r2SCAN+D4 run on KTlTe2 (I4/mcm), As_Te, 1/16 substitution finished: calculated widest DOS gap near the Fermi level E_F = 0.308 eV, calculated energy separation between the highest filled and lowest empty states = 0.308 eV
DFT-LDA run on SrRu2Ge2 (I4/mmm) finished: DOS within ~0.2 eV of E_F = 0.468 states/eV per atom
r2SCAN meta-GGA run on Ni5Si3 (P63/mcm), Va_Si×, 32-atom cell, Ni-rich growth conditions finished: ΔE_f = 0.49 eV
HSE12s run on BaZrWN4 (P21/m), (110) slab, 8.0-Å-thick slab (remark: doubtful: the cells may differ in a second way, such as a distortion that only some of them made, so their differences needn't come from the stated change) finished: IP = 4.28 eV
r2SCAN meta-GGA run on Ta3Cu2Al3 (P3m1), (11-20) slab, 8.7-Å-thick slab finished: mean nearest-neighbour (NN) spacing = 2.548 angstrom, separation of the film's two opposite outermost atomic planes = 6.890 angstrom, shortest interatomic contact = 2.455 angstrom
SG4 run on HfSnS2 (R-3m), Va_Sn×, cell size N_atoms = 36 finished: DOS within ~0.4 eV of E_F = 0.404 states/eV per atom
r2SCAN meta-GGA run on Ba3CaO4 (Pm-3m) finished: mean atomic volume = 19.8 Å^3/atom
DFT (PBEsol) run on Y4AgIn (P4/mmm), Pd substituting for Ag, 1 in 4 finished: DOS within ~0.4 eV of E_F = 1.191 states/eV per atom
HISS run on FrRbMnF6 (F-43m), (110) slab, 12.5-Å-thick slab finished: calculated bandgap energy = 6.50 eV
DFT (PBEsol) run on rock salt NpSb, (001) slab, 18.4-Å-thick slab finished: E_surf = 0.80 J m-2
rev-vdW-DF2 run on InAl2PAs2 (P3m1), As_In× (next to 3 As and 1 P), 48 atoms per supercell, pure elements as reference (remark: doubtful: it includes the strain energy of another functional's geometry) finished: ΔE_f = 1.24 eV
r2SCAN+rVV10 run on Zr3TiS8 (R-3m), atomically thin sheet, 3 ML finished: cleaving energy = 0.29 J m-2
HSE06 hybrid DFT run on tetragonal BaWO4, Ge_W, 1/4 substitution finished: calculated widest DOS gap near the Fermi level E_F = 3.844 eV, calculated energy separation between the highest filled and lowest empty states = 1.835 eV, total spin magnetic moment of the cell = 2 μB, maximum atom-resolved spin moment = 0.633 μB
r2SCAN+D3(BJ) run on Hf3SSe3Te2 (P3m1), Sb substituting for S, 1 in 4 finished: DOS within ~0.4 eV of E_F = 0.196 states/eV per atom
HSE06 hybrid DFT run on Zn6S3Se2Te (C222) finished: calculated widest DOS gap near the Fermi level E_F = 2.541 eV, calculated energy separation between the highest filled and lowest empty states = 2.541 eV
HSE12 run on Mg4Ga2N (I41/amd) finished: DOS within ~0.4 eV of E_F = 0.114 states/eV per atom
r2SCAN+SOC run on Sc5Ag4In (P4/mmm), (110) slab, 4.8-Å-thick slab (remark: doubtful: it includes the strain energy of another functional's geometry) finished: E_surf = 1.20 J m-2
r2SCAN+rVV10 run on MgTaPd6 (P4/mmm), In substituting for Mg, 1 in 4 finished: DOS within ~0.4 eV of E_F = 0.387 states/eV per atom
PBEsol+DMFT run on Ni3Se4O10Cl2 (C2/m) (remark: not the ground state) finished: largest persistent d-electron local moment in the paramagnet = 1.883 μB, max. d-shell μ_inst = 1.915 μB
PET-OMat-S (machine-learned potential) run on Pd2Ag7 (P-31m), (10-10) slab, 17.0-Å-thick slab finished: E_surf = 1.03 J m-2
r2SCAN meta-GGA run on Al3Ga2N3As2 (C2) finished: ΔH_f = -0.67 eV/atom
DFT (PBEsol) run on V4N2PAs (P-6m2), C substituting for N, 1 in 8 finished: DOS within ~0.4 eV of E_F = 0.675 states/eV per atom
HSE06 hybrid DFT run on PtGeTe (Pca21), (010) slab, 18.9-Å-thick slab finished: IP = 5.23 eV
r2SCAN meta-GGA run on TaNbC (P3m1), (11-20) surface, 7.8 Å film finished: E_surf = 3.42 J m-2